Calculated properties

Compound	Case	Functional	Remark	Result
SiH2(CH3)2(ads) → SiH(CH3)2(ads) + H(ads) on the W(110) surface	-	r2SCAN+rVV10//rev-vdW-DF2	the same calculation in rev-vdW-DF2 missed its lab check; it probably has a faster way to split	activation energy (E_a) relative to the adsorbed reactant state 0.04 eV; transition-state energy referenced to the vapor-phase reactant -2.69 eV
the reaction [CH3][N]1[SiH]2[N]([CH3])[C]12[CH3]* → cyclo[C(CH3)(NCH3)N(CH3)SiH]* on Ni/Si-terminated NiSi(010) (axes b < a < c)	-	optB88-vdW//rev-vdW-DF2	the same calculation in rev-vdW-DF2 missed its lab check; a pose with a barely broken bond is lower; it probably has a faster way to split; further bonds break past the saddle; the top lies below the separated reactants or products	activation energy (E_a) relative to the adsorbed reactant state 0.35 eV
the reaction Sc(MeCp)2* → Sc(MeCp)* + (MeCp)* on Sc/Si-terminated ScSi(010) (axes c < a < b)	-	RPBE//rev-vdW-DF2	a much lower path may exist; DFT didn't follow the whole path	activation energy (E_a) relative to the adsorbed reactant state 1.29 eV
CH3CCH* → CH2CCH* + H* on θ-CuAl2(101) (Al/Cu-terminated)	-	optB88-vdW//rev-vdW-DF2	the same calculation in rev-vdW-DF2 missed its lab check	activation energy (E_a) relative to the adsorbed reactant state 1.55 eV; transition-state energy referenced to the vapor-phase reactant -0.41 eV
the reaction Ir(MeCp)(cod)* → Ir(MeCp)* + cod* on Ir(211) precovered with 7.7 NH per nm²	1.82 nm² cell, cod: 1,5-cyclooctadiene	rev-vdW-DF2	this method missed its lab check on clean surfaces' barriers; DFT didn't follow the whole path	activation energy (E_a) relative to the adsorbed reactant state 1.60 eV; transition-state energy referenced to the vapor-phase reactant 0.59 eV
AlH(CH3)Cl* → AlHCl* + CH3* on the Al/Cu-terminated η2-CuAl(001) surface, indexed with b < c < a	-	rev-vdW-DF2	this method missed its lab check	activation energy (E_a) relative to the adsorbed reactant state 0.74 eV; transition-state energy referenced to the vapor-phase reactant -1.32 eV
Ni(CH2CHCH2)2* → Ni(CH2CHCH2)* + CH2CHCH2* step on a mixed Al/Ni-terminated NiAl(110) slab carrying 6.4 co-adsorbed CH3 per nm²	A = 0.94 nm²	RPBE//rev-vdW-DF2	the barrier may be far too high, as the path may not begin at the reactant's lowest pose; the layer rearranges into a higher form than its reference, and a lower one may exist; the reactant is unbound in this method, so this means little	activation energy (E_a) relative to the adsorbed reactant state 2.38 eV
the reaction Si2Cl6* → SiCl2SiCl3* + Cl* on Ni-terminated δ-Ni2Si(100) (axes b < a < c) precovered with 22.9 Ni per nm²	1.05 nm² cell	rev-vdW-DF2	this method missed its lab check on clean surfaces' barriers; the saddle is mainly another motion than the bond's breaking	activation energy (E_a) relative to the adsorbed reactant state 0.02 eV; transition-state energy referenced to the vapor-phase reactant -1.18 eV